Calculated properties

Compound  Space group  Case  Functional  Result
Co  Fm-3m  solute Sn on the (111) surface, unreconstructed, with the B step (close-packed, with a triangular microfacet), on the vicinal (332) surface with terraces 11.3 Å wide, one Sn per 7.3 Å of step, with Sn attached to the step as an adatom  RPBE on rescaled PBEsol geometries  magnetic moment on the Sn atom 0.1 μB
V2AlC  P63/mmc  added Sn atom, having taken the site of one Al, which it pushed off  r2SCAN meta-GGA  magnetic moment on the Sn atom 0 μB; relaxation volume 21.3 Å³; d_min(Sn-V) 2.72 Å; d_min(Sn-Al) 2.94 Å